First-principles data

[PET-MAD-S 1.6 (machine-learned potential)] Al5P3AsSb [#160]: C44 = 36.37 GPa, ν_H = 0.262, empirically estimated Vickers hardness = 5.995 GPa, speed of sound (longitudinal, polycrystalline) = 6.287 km/s, polycrystalline transverse sound velocity = 3.569 km/s, Debye characteristic temperature from elastic data = 417.8 K
[PET-OMat-S (machine-learned potential)] HgGa4Bi4Te [#160]: C44 = 15.47 GPa, ν_H = 0.286, speed of sound (longitudinal, polycrystalline) = 2.895 km/s, polycrystalline transverse sound velocity = 1.584 km/s, Debye characteristic temperature from elastic data = 161.5 K
[MACE-MPA-0 (machine-learned potential)] Li2GaScO4 [#82]: C44 = 60.88 GPa, ν_H = 0.294
[LDA] Y2AgSn [#225]: C44 = 43.03 GPa, ν_H = 0.348, speed of sound (longitudinal, polycrystalline) = 4.048 km/s, polycrystalline transverse sound velocity = 1.953 km/s, Debye characteristic temperature from elastic data = 228.7 K
[PBEsol] MgScCuZn [F-43m]: C44 = 68.34 GPa, polarization-averaged intraband plasma energy = 5.232 eV, orientation-averaged ρλ product = 11.02 10⁻¹⁶ Ω m², ν_H = 0.265, speed of sound (longitudinal, polycrystalline) = 5.309 km/s, polycrystalline transverse sound velocity = 3.002 km/s
[MACE-MPA-0 (machine-learned potential)] Lu2O2Te [#164]: C44 = 56.67 GPa, ν_H = 0.255, speed of sound (longitudinal, polycrystalline) = 4.173 km/s, polycrystalline transverse sound velocity = 2.393 km/s, Debye characteristic temperature from elastic data = 303.7 K
[PBEsol+SOC] HfAgZn2 [#225]: C44 = 62.65 GPa, ν_H = 0.351, speed of sound (longitudinal, polycrystalline) = 4.043 km/s, polycrystalline transverse sound velocity = 1.938 km/s, Debye characteristic temperature from elastic data = 257.5 K
[MACE-MPA-0 (machine-learned potential)] Li2PbGeCl6 [R3]: C44 = 6.15 GPa, ν_H = 0.297, speed of sound (longitudinal, polycrystalline) = 2.586 km/s, polycrystalline transverse sound velocity = 1.390 km/s, Debye characteristic temperature from elastic data = 157.3 K
[HSE12] MgTiZn2 [Fm-3m]: C44 = 70.41 GPa, ν_H = 0.262, speed of sound (longitudinal, polycrystalline) = 5.410 km/s, polycrystalline transverse sound velocity = 3.071 km/s, Debye characteristic temperature from elastic data = 402.6 K
[PET-MAD-S 1.6 (machine-learned potential)] AgZn2AlS4 [#121]: C44 = 35.58 GPa, ν_H = 0.337, speed of sound (longitudinal, polycrystalline) = 5.105 km/s, polycrystalline transverse sound velocity = 2.534 km/s, Debye characteristic temperature from elastic data = 309.8 K
[PET-OMat-S (machine-learned potential)] RbKLiP [P63mc]: C44 = 5.52 GPa, ν_H = 0.223, speed of sound (longitudinal, polycrystalline) = 3.052 km/s, polycrystalline transverse sound velocity = 1.822 km/s, Debye characteristic temperature from elastic data = 186.4 K
[HSE06] L12 Co3Pt: C44 = 127.6 GPa, maximum site-projected spin moment = 2.237 Bohr magnetons, ν_H = 0.189, speed of sound (longitudinal, polycrystalline) = 4.253 km/s, polycrystalline transverse sound velocity = 2.635 km/s, Debye characteristic temperature from elastic data = 370.5 K
[PBEsol] Al6P4AsSb [#156]: C44 = 31.07 GPa, ν_H = 0.282, empirically estimated Vickers hardness = 5.916 GPa, speed of sound (longitudinal, polycrystalline) = 6.537 km/s, polycrystalline transverse sound velocity = 3.604 km/s, Debye characteristic temperature from elastic data = 425.9 K
[PET-MAD-S 1.6 (machine-learned potential)] Rb2Cd2H4ClF [I4/mmm]: C44 = 15.77 GPa, ν_H = 0.274, speed of sound (longitudinal, polycrystalline) = 3.983 km/s, polycrystalline transverse sound velocity = 2.223 km/s, Debye characteristic temperature from elastic data = 282.7 K
[EAM (force field)] MgNi2Cu3 [P6/mmm]: C44 = 40.81 GPa, ν_H = 0.346, speed of sound (longitudinal, polycrystalline) = 5.550 km/s, polycrystalline transverse sound velocity = 2.691 km/s, Debye characteristic temperature from elastic data = 368.7 K
[PBEsol] Y4SiGeS2 [I-4m2]: C44 = 34.07 GPa, ν_H = 0.238, speed of sound (longitudinal, polycrystalline) = 5.614 km/s, polycrystalline transverse sound velocity = 3.293 km/s, Debye characteristic temperature from elastic data = 385.8 K